First-principles data

Ca2TeI2 (space group No. 166) by optB88-vdW -> formation enthalpy -1.93 eV/atom
KNaBa2Br6 (space group R3) by PBEsol -> wavenumber of the lowest-lying optical phonon at the Brillouin zone centre (negative if imaginary) 38.46 1/cm, mean electronic dielectric constant ε∞ 2.884, direction-averaged n(0) 1.698, refractive index difference ne − no -0.010